Crystal  Space group  System  Method  Remark  Result
reaction HCOOH* → CHOH* + O* on Ru(0001) precovered with 2.9 TMM per nm²  -  1.02 nm² cell, tmm: trimethylenemethane  rev-vdW-DF2  not checked against measurements; an adsorbed state may be short-lived  reaction energy for separately adsorbed reactants and products -0.18 eV
α-cristobalite SiO2(101) slab bearing 4.9 single silanols (≡Si-OH) per square nanometer of surface  -  band of the O-H stretch of weakly hydrogen-bonded OH bonded to Si (the higher in wavenumber of 2 such; one mode per cell) at the reacting site after the step O-SiMe3* + MoO2Cl2 → O-MoO2Cl* + SiMe3Cl (earlier: SiMe3(NMe2) binds at O-H and loses NMe2 as HNMe2), lateral cell size 1.6 nm²  rev-vdW-DF2  the product may have lower forms  avg. bond length (stretching bonds) 0.975 angstrom
WC  P-6m2, no. 187  WC-type, uniaxial compression along [2-1-10], other stress components relaxed  DFT-r2SCAN  -  volumetric strain (expansion positive) under 12% compressive strain -7.6 %; volumetric strain (expansion positive) under 14% compressive strain -8.9 %; volumetric strain (expansion positive) under 16% compressive strain -10.1 %; volumetric strain (expansion positive) under 18% compressive strain -10.8 %; volumetric strain (expansion positive) under 20% compressive strain -10.7 %
single O vacancy in the near-interface region of an amorphous SiO2/(-201)-oriented β-Ga2O3 structure  -  interface 2, depth 3.1 Å into a-SiO2, 2 silicon neighbors  HISS  one site in one model; includes a wider rearrangement of the stack; its rebonding leaves an atom further out short of a bond; not converged with the cell's size; the same calculation in HSE06 missed its lab check  charge transition level (CTL) +2/0 with the β-Ga2O3 VBM set to zero 3.64 eV
baddeleyite-type HfO2  -  bromine substituting for oxygen, charge -1, on the O site with 3 Hf at 2.04 to 2.14 Å, atom: Hf with 6 O at 2.12 to 2.32 Å and 1 Br at 2.49 Å, 2.5 Å from the defect  HSE06 ΔSCF on r2SCAN geometries  such values missed their lab check, which had only other elements; the frozen core may make Hf's shifts 10 to 20% too large  Hf 4f core-level shift relative to the perfect crystal -2.47 eV
O vacancy with added F near the amorphous La2O3/amorphous HfO2 interface  -  distance from interface 1 into the amorphous HfO2: 0.5 Å  HISS  one site in one model; not checked against measurements  F binding energy at fixed charge state q = +1 (free-atom reference, positive = bound) 7.00 eV; energy gain on capture of a free F atom (positive if bound), Fermi level at the a-La2O3 conduction band minimum 5.00 eV
(111) surface of germanium with every outermost atom terminated by a single hydrogen atom  -  etch step (*Ge)3GeH + F(g) → (*Ge)3Ge• + HF(g) (F• taking H), periodic slab with a lateral area of 1.25 nm²  rev-vdW-DF2//r2SCAN+rVV10  not checked against measurements  energy of the separated products relative to the separated reactants -3.12 eV
a-InZnO (In:Zn = 1:2)  -  O atom (bonded to 2 In and 2 Zn; 2.73 Å from the defect) at an O vacancy holding two H (charge 0; as two H on metals; the missing O was bonded to 2 In and 2 Zn; nearest metals In at 2.1 Å, Zn at 2.2 Å, Zn at 2.4 Å, In at 2.8 Å and Zn at 3.0 Å)  DFT-r2SCAN  such values missed their lab check; a learned potential made the glass; includes a lasting rearrangement of the glass  electric quadrupole coupling constant C_Q of the O-17 nucleus 2.16 MHz; quadrupole asymmetry parameter η 0.71
theta-Al2O3  C2/m, no. 12  gallium substituting for aluminum paired with nitrogen substituting for oxygen, charge 0, spin 1/2, on the Al site with 4 O at a mean 1.77 Å and the O site with 3 Al at a mean 1.79 Å, about C1 symmetry, nucleus: O with 3 Al at 1.76 to 1.89 Å, 2.6 Å from the atom with the most spin  DD-PBE0 on HSE06 geometries  -  a_iso(¹⁷O) -23.1 MHz; uniaxial hyperfine constant b of the oxygen-17 nucleus (A∥ = a + 2b) -9.04 MHz; nuclear quadrupole coupling constant of ¹⁷O 3.20 MHz; N↑ − N↓ in the atom's Voronoi cell 0.051 electrons
4H-SiC (space group P6₃mc) with 0.781% of the C atoms replaced by Bi (3.8×10²⁰ cm⁻³)  -  neutral dopants periodically arranged on hexagonal sites (4 Si neighbors, symmetry 3m), undoped lattice constants from r2SCAN, SOC omitted  LAK on r2SCAN geometries  not checked against measurements; another form is close in energy, and other methods may prefer it; its carriers are neither clearly free nor bound  calculated second-lowest majority-spin in-gap impurity band, mean energy above the VBM 2.91 eV; calculated second-lowest majority-spin gap impurity band minimum relative to the VBM 2.51 eV; calculated E_max of the second-lowest majority-spin gap-state band above the VB edge 3.21 eV; occupation of the second-lowest majority-spin in-gap impurity band 78 %; percentage of the second-lowest majority-spin gap impurity band residing on the Bi atom 6 %; proportion of the second-lowest in-gap impurity band localised on the neighbours of Bi (majority spin) 19 %
GaN  -  magnesium substituting for gallium paired with manganese substituting for gallium, charge +1, spin 1, about Cs symmetry, nucleus: Ga with 4 N at 1.92 to 2.03 Å, 3.2 Å from the atom with the most spin, mean of 2 alike  DFT-HSE06  -  e²qQ/h for ⁶⁹Ga 25.0 MHz; η 0.16; N↑ − N↓ in the atom's Voronoi cell 0.008 electrons; site-projected net spin of s character (PAW sphere) 0.003 electrons; l = 1 component of the spin population in the atom's PAW sphere 0.006 electrons
MoO2Cl adsorbate on Si-terminated Mo3Si(110) bearing 11.8 O atoms nm⁻²  -  simulation cell of 1.35 nm² in the surface plane  RPBE//rev-vdW-DF2  the same calculation in rev-vdW-DF2 missed its lab check on clean surfaces; the surface itself rearranges; the layer rearranges into a higher form than its reference, and a lower one may exist; the layer has a lower arrangement that the search missed; the clean surface was searched harder than the layer  change in adsorption energy relative to the clean surface (positive = weaker binding) 1.02 eV
an O vacancy in amorphous InGaZnO4 of low density (5.53 g/cm³)  -  32 sampled sites that can trap electrons, Fermi level at the conduction band minimum  HISS  a learned potential made the glass; not checked against measurements  percentage of sites whose stable charge state is +2 9 %
the reaction Hf(NH3)F3* → Hf(NH3)F2* + F* on Hf/N-terminated HfN(100)  -  -  optB88-vdW//rev-vdW-DF2  this method puts whole depositions too far uphill  reaction energy for separately adsorbed reactants and products -0.01 eV
Si-site-doped SiGe (F-43m) with 3.7×10²⁰ O atoms per cm³ (1.56% of that sublattice)  -  long-range-ordered alloy, periodic impurities in the neutral charge state, lattice vectors from r2SCAN before doping, defect point group 3m, SOC off  LAK on r2SCAN geometries  not checked against measurements; another form is close in energy, and other methods may prefer it  conduction band velocity normalized to the undoped band's at the level one electron per dopant would reach (corrected for the dopant array's band folding) 0.92; unfolded CB spectral weight at EF assuming 1 e⁻ per dopant 86 %; O-projected weight of the conduction band at the EF expected for one electron per dopant 1.0 %; CB weight on replaced host atom (undoped, at EF for n = N_dopant) 0.7 %
F-terminated Si(100)-(2×1) (one F per dimer atom)  -  surface Si atom (bonded to 3 Si, and to N of the adsorbate; 1.4 Å below the adsorbate-free surface's top heavy atom; one of 2 alike) beside reacted Zr(NMe2)4 (split into C4H12F2N2Zr (with F2 from the slab, with no bond to the surface) and 2 × C2H6N (on Si)), 0.85 nm⁻² coverage  r2SCAN ΔSCF on r2SCAN+rVV10 geometries  its lab check passed, but had no case like this; other products may be lower  Si 2p3/2 core ionization energy (relative to the vacuum level of the surface with no adsorbate, calibrated using one experimental peak) 106.10 eV; silicon 2p3/2 core-electron binding energy shift (ΔCEBE) from the same level in the substrate 0.56 eV; initial-state contribution to the Si 2p3/2 core-level shift relative to the substrate peak 0.30 eV; final-state contribution to the Si 2p3/2 core-level shift relative to the substrate peak 0.26 eV
bare β-Ga2O3(010)  -  etch step *GaCl2 + HCl(g) → *GaCl2-Cl + H (on 1 O), where Cl is shared with Ga (HCl splitting its H-Cl bond; once the site has reacted with 2 HCl), 1.37 nm² cell  r2SCAN+rVV10  the surface is metastable, as it has a lower form  highest occupied orbital energy of the initial slab on the absolute vacuum scale -6.51 eV; lowest unoccupied level of the slab relative to the vacuum level before reaction -4.61 eV
interstitial Zr impurity in hydrogenated silicon nitride dielectric (amorphous SiN:H, [H] = 20 at.%)  -  charge q = 0, average of all cells  HSE06 on r2SCAN geometries  not checked against measurements; the glass is a bond-switching model; a lower path may be missing; a saddle is unconfirmed; the guest binds to a flaw of the glass in some cells  effective migration barrier over 10 Å, measured from the lowest site 5.20 eV
gas-phase ligand exchange between RhF6 and Ga(CH3)3 to form Rh(CH3)F5 and Ga(CH3)2F  -  -  ωB97X-D3(BJ)  a species has a lower, rearranged form; a species is a high-lying quartet, not what would really form  Rh-C distance (new bond, first product) 2.12 angstrom; Rh–C Mayer bond order in the first product (new bond) 0.80; Hirshfeld charge of Rh in the first product 0.90 e
hydrogenated amorphous silicon carbonitride (SiCN:H) with 21% H (modelled as Si46N32C26H28)  -  reaction Si-H + H2 → Si-H + H2 of one molecule with one Si-H bond, at one 1.49 Å bond picked as typical, with the attacked Si bonded to 1 H, 1 N and 2 C, and the leaving H to 1 Si  r2SCAN+rVV10  this method missed its lab check on reaction energies; the glass is a bond-switching model; this glass's gap and easiest reactions may be those of defects; an exchange, so it measures only a rearrangement of the glass  ΔEr (free gas + empty glass → reacted glass + free gaseous byproduct, < 0 if favorable) 0.00 eV
a-InZnO (In:Zn = 2:1)  -  In atom (bonded to 5 O; 3.52 Å from the defect) at an O vacancy (charge 0; the missing O was bonded to 3 In; nearest metals In at 1.3 Å, In at 1.7 Å, In at 3.4 Å, Zn at 3.5 Å and In at 3.5 Å)  LAK on r2SCAN geometries  such values missed their lab check, which had only other elements; a learned potential made the glass; the structure isn't a minimum in HSE06; it may ionize in a larger cell; includes a lasting rearrangement of the glass; the sign means little, as η is near 1  C_Q(¹¹⁵In) 126 MHz
bare Pt(111) surface  -  ordered monolayer of the phosphonic acid C12H24F3O3P (R-PO(OH)2 → RPO3H* + ½ H2, R = 12,12,12-trifluorododecyl)  BEEF-vdW on rev-vdW-DF2 geometries  not checked against measurements; a small difference, which magnifies errors  energy change per molecule added on taking the packing density from 3.75 to 4.28 per nm² (negative if energy is released) -1.0 eV
monoclinic ZrO2  -  gallium substituting for zirconium paired with hafnium substituting for zirconium, charge 0, spin 1/2, about C1 symmetry, nucleus: O with 3 Zr at 2.03 to 2.18 Å, 2.93 Å from the atom with the most spin  DD-PBE0 on HSE06 geometries  a lower, rearranged state exists  a_iso(¹⁷O) -3.86 MHz; uniaxial hyperfine constant b of the oxygen-17 nucleus (A∥ = a + 2b) -4.76 MHz; nuclear quadrupole coupling constant of ¹⁷O -0.98 MHz; N↑ − N↓ in the atom's Voronoi cell 0.026 electrons
amorphous In-Ga oxide (In:Ga = 1:2)  -  Ga atom (neighbours O at 1.82, 1.86 and 1.92 Å; H at 1.57 Å; nearest metal Ga at 3.06 Å; 1.57 Å from the defect) at an O vacancy holding one H (charge -1; as H on metal; the missing O was bonded to 1 In and 2 Ga; nearest metals Ga at 1.8 Å, In at 2.1 Å, Ga at 2.4 Å, In at 3.0 Å and Ga at 3.6 Å)  HSE06 ΔSCF on r2SCAN geometries  not checked against measurements; a learned potential made the glass; it may ionize in a larger cell; metals trap two of the electrons, and in HSE06 such forms are almost never as stable as charge +1; without the cell's charged background, about 0.2 eV higher per unit of positive charge  Ga 2p BE shift vs. mean Ga BE of the defect-free film -0.23 eV